First-principles data

formula & system & theory & remark & result \\
\hline
the reaction N(CH3)2* + N2H4* → HN(CH3)2* + NH2NH* on Mo(321) & - & rev-vdW-DF2 & not checked against measurements & ΔE$_r$ (each adsorbed species calculated separately) 0.07 eV \\
reaction Ru(Me-amd)2(CO)2* + O* → Ru(Me-amd)2(CO)* + CO2* on Ru(10-11) & Me-amd: N,N'-dimethylacetamidinate & rev-vdW-DF2 & this method puts whole depositions too far uphill & ΔE$_r$ (each adsorbed species calculated separately) 0.34 eV \\
a-SiO$_2$ with a surface OH coverage of 4.1 per nm² & reaction O-H* + Hf(NMe2)4 → O-Hf(NMe2)3* + HNMe2 (Hf(NMe2)4 = tetrakis(dimethylamido)hafnium) at a full inhibitor layer of butyl(dimethylamino)dimethylsilane (bound by SiMe2(nBu)(NMe2) + H* → SiC6H15* + C2H7N; 2.1 per nm²), surface cell area 1.45 nm² & ωB97M-V//r2SCAN+rVV10 & not checked against measurements; one patch of a glass that a learned potential made; the slab has a lower form & final-state energy with products adsorbed, relative to reactants at infinite separation -1.45 eV; ΔE$_{rxn}$ (separated reactants → separated products) -0.77 eV \\
splitting of surface-bound C$_2$H$_2$ into 2 surface-bound CH fragments on the (111) face of rhodium already carrying 3.0 CHC per square nanometer & supercell area of 1.01 nm² & r2SCAN+rVV10//rev-vdW-DF2 & not checked against measurements; the slab's lower magnetic state isn't used & ΔE$_r$ (each adsorbed species calculated separately) -0.31 eV \\
reaction Ir(hfac)(CO)2* + O* → Ir(CO)2* + CF3C(O)2CHC(CF3)O* on Ir(111) & hfac: hexafluoroacetylacetonate & r2SCAN+rVV10//rev-vdW-DF2 & this method puts whole depositions too far uphill & ΔE$_r$ (each adsorbed species calculated separately) 0.39 eV \\
a-HfO$_2$ with a surface OH coverage of 6.7 per nm² & reaction [C2H5O]* + HfI4 → I* + [C2H5O]HfI3 at a full inhibitor layer of ethanol (bound by EtOH + OH* → C2H5O* + H2O; 5.9 per nm²), less one molecule per cell,, surface cell area 1.19 nm² & r2SCAN+rVV10 & not checked against measurements; in the adsorbed product the ligand only bridges to the surface; one patch of a glass that a learned potential made & final-state energy with products adsorbed, relative to reactants at infinite separation -1.37 eV \\
bare W(110) & reaction [C5H7O2]* + HfCl4 → Cl* + [C5H7O2]HfCl3* at a full inhibitor layer of acetylacetone (enol) (bound by Hacac → C5H7O2* + ½ H2; 2.7 per nm²), 1.48 nm² cell & optB88-vdW//r2SCAN+rVV10 & not checked against measurements & final-state energy with products adsorbed, relative to reactants at infinite separation -0.04 eV \\
bare TiN(100) & reaction MoO2Cl2 → MoO2Cl* + Cl* at a full inhibitor layer of butylamine (bound by BuNH2 → C4H10N* + ½ H2; 5.6 per nm²), 1.78 nm² cell & optB88-vdW//r2SCAN+rVV10 & not checked against measurements; the inhibitors move aside, over an unknown barrier & final-state energy with products adsorbed, relative to reactants at infinite separation -3.30 eV \\
a-Al$_2$O$_3$ with a surface OH coverage of 7.2 per nm² & reaction OH* + MeSH → SMe* + H2O (MeSH = methanethiol), surface cell area 1.11 nm² & rev-vdW-DF2//r2SCAN+rVV10 & not checked against measurements; one patch of a glass that a learned potential made; the product isn't quite the equation's; the slab has a lower form & ΔE$_{rxn}$ (separated reactants → separated products) 0.20 eV \\